DFT results

r²SCAN gives P3-type NaVS<sub>2</sub> a hull distance of 20 meV atom⁻¹, an E<sub>coh</sub> of 4.22 eV per atom and a mass density of 3.15 g/cm^3.
r2SCAN+rVV10 gives K<sub>3</sub>PaTe<sub>8</sub> [I-42m] a K 3p orbital occupancy per atom of 6.0, a normalized first moment of the occupied K 3p projected density of states about the VBM of -14.38 eV, a Pa 6d orbital occupancy per atom of 3.0, a Pa 5f orbital occupancy per atom of 1.8, a normalized first moment of the occupied Pa 5f projected density of states about the VBM of -1.33 eV and a Te 5s orbital occupancy per atom of 1.8.
r2SCAN+rVV10 predicts that ordered In<sub>1.5</sub>Ga<sub>0.5</sub>Bi [Pmc2<sub>1</sub>] has an ε<sub>1</sub> at 633 nm of -25 and an imaginary part of the dielectric function at 633 nm of 31.
r²SCAN predicts that Sr<sub>6</sub>BiO<sub>8</sub> [Fm-3m] has a Bi 6s orbital occupancy per atom of 1.5, a centre of gravity of the occupied Bi 6s states with respect to the Fermi energy of -9.62 eV, a Bi 6p orbital occupancy per atom of 1.4, a centre of gravity of the occupied Bi 6p states with respect to the Fermi energy of -4.61 eV, an O 2p orbital occupancy per atom of 5.3 and a centre of gravity of the occupied O 2p states with respect to the Fermi energy of -2.78 eV.
r²SCAN gives Ti<sub>2</sub>Pd<sub>3</sub>Pt [Cmmm] (remark: metallic, and in good metals electrons carry most of the heat) a ratio of bulk modulus to shear modulus of 2.38, a longitudinal elastic wave velocity (v<sub>l</sub>) of 5.21 km/s, a shear-wave speed c<sub>s</sub> of 2.70 km/s, an average speed of sound of 3.03 km/s, a θ<sub>D</sub> of 365 K and a κ<sub>L</sub>,min of 0.97 W m⁻¹ K⁻¹.
r²SCAN predicts that Hf4GeC2As [P-6m2] has a minimum Hf–C interatomic distance of 2.30 Å, a minimum Hf–As interatomic distance of 2.71 Å and a minimum Hf–Ge interatomic distance of 2.85 Å.
r²SCAN predicts that MgZn2Al [P4/mmm] has a Zn 3d orbital occupancy per atom of 10, a centre of gravity of the occupied Zn 3d states with respect to the Fermi energy of -7.78 eV, an Al 3p orbital occupancy per atom of 3.3 and a centre of gravity of the occupied Al 3p states with respect to the Fermi energy of -3.54 eV.
r²SCAN gives Mg<sub>4</sub>CuAu<sub>5</sub> [P4/mmm] a N(E<sub>F</sub>) including spin-orbit coupling of 0.25 per eV per atom.